{"formula": "BaH2Br4", "sg": "Fdd2", "xc": "DFT-HSE06", "calculated band gap [eV]": 5.46}
{"formula": "Sm3Cu2CmO8", "sg": "P4mm", "xc": "DFT-HSE06", "remark": "4f levels left out", "calculated band gap [eV]": 1.78}
{"formula": "TiFe2Ni9", "sg": "P4/mmm", "xc": "DFT-r2SCAN", "calculated band gap [eV]": 0.00}
{"formula": "SrCa2ZnF8", "sg": "P2/m", "xc": "DFT-r2SCAN", "calculated band gap [eV]": 6.15}